First-principles data

| Crystal | Symmetry | Case | Functional | Calculated lowest direct band-gap energy E_dir [eV] |
|---|---|---|---|---|
| orthorhombic CdZn2Se3 | Cmc2_1, #36 | fixed Zn2CdS3 cell | DFT-PBEsol | 1.469 |
| cubic Bi4Ag3La3 | I-43d, #220 | - | EV93 | 0.669 |
| nitronium nitrate (N2O5) | - | under 2 GPa | GW (G₀W₀@HSE06) | 6.217 |
| triclinic TiSOCl6 | P-1, #2 | -2% (001) biaxial strain | HSEsol | 3.630 |
| orthorhombic C2H6S2 | P2_12_12_1, #19 | - | r²SCAN+D3(BJ)-ATM | 4.560 |
| tetragonal Rb2SBr4 | I4/mmm, #139 | applied [100]–[001] shear of +3% | DFT (r2SCAN) | 2.162 |
| InGaAl3P5 | R3m | +1.2% biaxial strain in the (0001) plane | SCAN | 1.567 |
| orthorhombic CdCu2SiTe4 | Ama2, #40 | applied [100]–[010] shear of +6.75% | r²SCAN0 | 2.022 |